Calculated properties

Ga₃IrCa₂ in R-3m by r²SCAN → formation energy from the elements -0.59 eV per atom
Ni3Rh4Ir in C2/m by r²SCAN → formation energy from the elements 0.03 eV per atom